r²SCAN+rVV10//rev-vdW-DF2 predicts that TaBr₄(a) → TaBr₃(a) + Br(a) on the Al-terminated (110) face of Al₃Ta (remark: this method puts whole depositions too far uphill) has a reaction energy with each species adsorbed separately of 0.01 eV.
r2SCAN predicts that a V_Hf center in baddeleyite-type HfO₂ (spin magnetic moments of 1 and 0 μB in charge states +1 and 0, respectively) (remark: the same atoms are lower as another defect; from an extrapolated curve; such values missed their lab check) has a relaxation energy in charge state +1, from the equilibrium geometry of charge state 0 of 0.72 eV and a Huang–Rhys factor on the q = +1 potential energy surface, starting from the q = 0 structure of 22.
PBEsol predicts that wurtzite-structure AlN containing 8.33 at.% zinc and 8.33 at.% silicon relative to total cations (film orientation (0001), -2% biaxial strain, single quasi-random Al₄₀Zn₄Si₄N₄₈ supercell, lowest unconstrained path located for switching 48 formula units) (remark: not checked against measurements) has a ferroelectric switching energy barrier of 91.9 meV per formula unit.
r²SCAN+rVV10 gives H₂S/β-Si₃N₄(101̄0) with 4.5 NH₂ and 4.5 NH per nm² (undissociated, 0.76 molecules/nm²) a deformation energy of the substrate of 0.10 eV, a molecular deformation energy on adsorption of 0.01 eV, an interaction energy between the distorted adsorbate and distorted surface of -0.55 eV, a nonlocal dispersion component of E_ads of -0.17 eV, a ΔE_ZPE on adsorption of 0.06 eV and a top harmonic vibrational wavenumber of the adsorbate of 2623 cm⁻¹.
harmonic transition-state theory on optB88-vdW//rev-vdW-DF2 gives the reaction CH3CH2CH2CH3* → CH3CH2CH2CH2* + H* on Ru(10-15) (remark: the same calculation in rev-vdW-DF2 missed its lab check on barriers) a log10(k_f/s⁻¹) at 200 °C of 8.1, a log10(k_f/s⁻¹) at 300 °C of 8.8, a log10(k_f/s⁻¹) at 400 °C of 9.3, a log₁₀(k_−1/s⁻¹), reverse step, per site with θ = 1 for each reacting adsorbate, T = 300 °C of 5.8 and a log10 of the reactive uptake coefficient per gas-surface collision at T = 300 °C of -0.5.
r2SCAN predicts that a Zn atom (neighbours O at 1.97, 1.99, 2.00 and 2.03 Å; nearest metal Zn at 2.82 Å; 2.4 Å from the defect) at an O vacancy (charge +1; the missing O was bonded to 2 Ga and 1 Zn; nearest metals Ga at 1.1 Å, Ga at 2.1 Å, Zn at 2.4 Å, Zn at 3.1 Å and Zn at 3.6 Å) in amorphous In-Ga-Zn oxide (In:Ga:Zn = 1:3:6) (remark: not checked against measurements; a learned potential made the glass; the isotropic part lacks core polarization; this form is never the stable one in HSE06) has an isotropic ⁶⁷Zn hyperfine coupling constant of -6.4 MHz, a smallest-magnitude principal value of the ⁶⁷Zn hyperfine tensor of -6.2 MHz, a ⁶⁷Zn HFC tensor principal value of intermediate magnitude of -6.5 MHz and a largest-magnitude ⁶⁷Zn A-tensor principal component of -6.6 MHz.
B2GP-PLYP-D3(BJ)//ωB97X-D3(BJ) predicts that the gas-phase dissociative electron attachment e⁻ + GaCpMe2 → GaCpMe + CH3⁻ (remark: not checked against measurements) has a reaction threshold energy from thermochemistry at 0 K of 3.16 eV.
rev-vdW-DF2//r²SCAN+rVV10 gives the reaction [C8H17S]* + Ru(EtCp)2 → EtCp* + [C8H17S]Ru(EtCp) (Ru(EtCp)2 = bis(ethylcyclopentadienyl)ruthenium) at a full inhibitor layer of 1-octanethiol (bound by OctSH → C8H17S* + ½ H2; 6.1 per nm²) on Cu(111) (clean surface) (supercell area of 1.48 nm²) (remark: not checked against measurements; an inhibitor lifts off the surface, over an unknown barrier; from a constrained structure, not a true saddle) a transition-state level, with the zero of energy at the separated reactants of 8.50 eV and an energy barrier with respect to the adsorbed state of 8.93 eV.
HSE06 ΔSCF on r²SCAN+rVV10 geometries gives a surface O atom (bonded to H and 2 Al; donating an H bond to O; 2.5 Å below the adsorbate-free surface's top heavy atom) beside intact adsorbed GaMe3 on amorphous Al₂O₃ surface with OH at an areal density of 7.2 nm⁻² (0.90 nm⁻² coverage) (remark: its lab check passed, but had no case like this; one small patch, and a learned potential made the glass; the surface is metastable, as it has a lower form; a bond of the surface opens) an O 1s core-electron binding energy (CEBE) from the adsorbate-free substrate's vacuum level on a scale anchored to one measured line of 537.92 eV and an O 1s core-level shift with respect to the substrate line of 1.93 eV.
r²SCAN + spin-orbit coupling predicts that orthorhombic Ni₂Si (remark: not checked against measurements) has a G/A (ballistic) across (111) of 0.660 ×10¹⁵ S/m² and an orientation-averaged ballistic conductance per unit area of 0.648 ×10¹⁵ S/m².
r²SCAN+rVV10 gives the reaction C5H7O2* + H2 → Hacac + H* at a full inhibitor layer of acetylacetone (enol) (bound by Hacac → C5H7O2* + ½ H2; 3.4 per nm²) on bare TiN(100) (1.78 nm² cell) a H–O separation at the saddle point for the bond that forms of 0.98 Å, a H-H distance at the transition state, for a bond that the reaction breaks of 1.94 Å, an O-Ti interatomic distance at the TS geometry (shorter of two bonds broken in the reaction) of 1.89 Å, an oxygen–titanium distance in the transition state for the longer of the two such bonds broken in the reaction of 2.22 Å, a lower bound on the saddle-point imaginary frequency of 92 cm⁻¹ and a zero-point energy of the transition state less that of the separated reactants of 0.16 eV.
r2SCAN gives a Zn atom (bonded to 5 O; 3.77 Å from the defect) at interstitial H (charge +1; as a hydroxyl; nearest metals In at 2.5 Å, Ga at 2.7 Å, In at 2.7 Å, In at 2.9 Å and Ga at 2.9 Å) in amorphous In-Ga-Zn-O (In:Ga:Zn = 2:1:2) (remark: not checked against measurements; a learned potential made the glass; without the cell's charged background, about 0.2 eV higher per unit of positive charge; with the core hole its sign may differ) a ΔE_B(Zn 1s, initial state) with respect to the pristine-film Zn average of 0.48 eV and a defect-induced initial-state shift in the Zn 1s binding energy of the same atom of 0.22 eV.
scalar-relativistic r²SCAN predicts that the arsenic–krypton neutral-atom pair in isolation (lowest state identified, spin-unrestricted SCF) has a S² expectation value at an internuclear distance of 0.3 Å of 0.75, a S² expectation value at an internuclear distance of 0.35 Å of 0.75, a S² expectation value at an internuclear distance of 0.4 Å of 0.75, a S² expectation value at an internuclear distance of 0.45 Å of 0.75, a S² expectation value at an internuclear distance of 0.5 Å of 3.76 and a S² expectation value at an internuclear distance of 0.6 Å of 3.76.
PBEsol gives t-phase HfO₂ (P42/nmc) with 6.25% Fe (cation-site basis) and 1.56% compensating O vacancies (O-site basis) (cell and ions relaxed to zero stress, single Hf₃₀Fe₂O₆₃ SQS cell) (remark: not checked against measurements; the tetragonal cell is distorted, and is tetragonal only on average) a ⟨ε_∞⟩ of 5.26.
HSE06 gives F on O's site in hexagonal La2O3 in P-3m1 (charge 0, spin 1/2, on the O site with 6 La at a mean 2.73 Å, about C3v symmetry, nucleus: O with 4 La at 2.33 to 2.46 Å, 2.46 Å from the atom with the most spin, mean of 3 alike) (remark: this charge is never the stable one; the defect's images may have set the spin's place) a ¹⁷O HFC principal value A_ii (lowest in magnitude) of 1.12 MHz, an intermediate-magnitude principal value of the ¹⁷O hyperfine tensor of 1.15 MHz, a ¹⁷O principal hyperfine coupling constant (largest in magnitude) of -9.52 MHz and a core spin-polarisation contribution to A_iso(¹⁷O) of 2.51 MHz.
scalar-relativistic r²SCAN gives the beryllium–bromine neutral-atom pair in isolation (lowest-energy state found, μ > 0 for Br(δ+) polarity) a dipole moment with the atoms 1.4 Å apart of 1.26 D, a dipole moment with the atoms 1.5 Å apart of 1.00 D and a dipole moment with the atoms 1.6 Å apart of 0.69 D.